Computed values

amorphous In-Zn-O with In:Zn = 1:5, O atom (bonded to 4 Zn; 3.78 Å from the defect) at interstitial H (charge +1; as a hydroxyl; nearest metals Zn at 2.3 Å, Zn at 2.4 Å, In at 2.5 Å, In at 2.7 Å and Zn at 2.9 Å) by r2SCAN (remark: such values missed their lab check; a learned potential made the glass) → electric quadrupole coupling constant C_Q of the O-17 nucleus 1.94 MHz, ηQ 0.17
baddeleyite (ZrO2), N interstitial, overall spin moment 1 μB when the defect charge is +4, 0 μB when it is +3, metastable arrangement when it is +3 by HISS (remark: one charge is never the lowest (negative U); the host also self-traps holes; such barriers missed their lab check, and real ones can be far lower) → height of the crossing point above the initial-state minimum in the configuration coordinate diagram, hole capture at q = +3 0.04 eV, Marcus barrier for hole capture in charge state +3 0.04 eV
amorphous In-Zn-O with In:Zn = 5:1, O atom (bonded to 3 In; 3.52 Å from the defect) at an O vacancy holding one H (charge +1; as H on metal; the missing O was bonded to 3 In; nearest metals In at 2.0 Å, In at 2.0 Å, In at 2.2 Å, Zn at 3.3 Å and In at 3.6 Å) by LAK on r2SCAN geometries (remark: such values missed their lab check; a learned potential made the glass) → electric quadrupole coupling constant C_Q of the O-17 nucleus 3.13 MHz
amorphous Ga-Zn-O with Ga:Zn = 1:5, Zn atom (with a share of the trapped electrons; neighbours O at 1.92, 2.06 and 2.15 Å; nearest metal Zn at 2.45 Å; 2.76 Å from the defect) at interstitial H (charge -1; as a hydroxyl; nearest metals Zn at 2.5 Å, Zn at 2.6 Å, Zn at 2.7 Å, Zn at 2.8 Å and Zn at 2.9 Å) by LAK on r2SCAN geometries (remark: such values missed their lab check; a learned potential made the glass; metals trap two of the electrons, and in HSE06 such forms are almost never as stable as charge +1; includes a lasting rearrangement of the glass) → ⁶⁷Zn NQCC (C_Q) -27.3 MHz, ηQ 0.53